First-principles data

Calculations on tetragonal MnCo₂Ni (space group P4/mmm) with PET-OMat-S (machine-learned potential) (remark: not the ground state) yield a Hill shear modulus of 106.9 GPa, a Hill Young's modulus EH of 246.3 GPa, an elastic stiffness c11 of 308.9 GPa, an elastic stiffness c12 of 12.36 GPa, an elastic stiffness c13 of 66.52 GPa and an elastic stiffness c33 of 172.1 GPa. Calculations on trigonal RbTlZn₂As₂ (space group P3̄m1) with PET-OMat-S (machine-learned potential) yield a Hill shear modulus of 22.65 GPa, a Hill Young's modulus EH of 55.31 GPa, an elastic stiffness c11 of 93.94 GPa, an elastic stiffness c12 of 25.68 GPa, an elastic stiffness c13 of 10.67 GPa and an elastic stiffness c33 of 42.62 GPa.